[HSE06 hybrid DFT] glassy Ta₂O₅, Ag_{Ta}, mean of the individual site values (remark: this method missed its lab check; a learned potential made the glass): vertical level above valence band (charge -3 to -4) = 3.87 eV, vertical level below conduction band (charge -3 to -4) = 1.01 eV, vertical level above valence band (charge -4 to -3) = 1.20 eV, vertical level below conduction band (charge -4 to -3) = 3.68 eV
[r2SCAN + spin-orbit coupling] WCoPt₆ (space group C2/m, no. 12): orbital moments (spins along [1 0 −0.84], W) = -0.013 μB, orbital moments (spins along [1 0 −0.84], Co) = 0.064 μB, orbital moments (spins along b, Co) = 0.038 μB
[G0W0@PBE] tetragonal PbTiO₃ (space group P4mm, no. 99), single point on the r2SCAN geometry: theoretical least direct gap = 4.12 eV
[r2SCAN meta-GGA] Sr₂BN₂Br (space group R3̄m, no. 166), at 600 kelvin: lattice thermal conductivity (a) = 3.4 W/(m K), lattice thermal conductivity (b) = 3.4 W/(m K), lattice thermal conductivity (c) = 1.7 W/(m K)